Calculated properties

When V_O + S near the interface of a-SiO2 on a-InGaZnO4 (model 2) (1.7 Å from interface 1 on the amorphous SiO2 side) is calculated with TASK (remark: one site in one model; shallow levels aren't counted), the stable charge state at the VBM of amorphous InGaZnO4 is 2 e and the stable charge state at the CBM of amorphous InGaZnO4 is 0.00 e.
We ran r2SCAN meta-GGA on V_O–S complex near the a-Al2O3/a-InGaZnO4 interface (0.2 Å from interface 1 on the amorphous InGaZnO4 side) (remark: one site in one model; shallow levels aren't counted; includes a wider rearrangement of the stack) and found that its stable charge state at the VBM of amorphous InGaZnO4 is 4 e and its stable charge state at the CBM of amorphous InGaZnO4 is 0.00 e.